Compound, Space group, Case, Method, Remark, E_surf [J/m^2]
Ti₄CN₃(110) surface, No. 13, 7.6 Å film, HSEsol, doubtful: it includes the strain energy of another functional's geometry, 2.41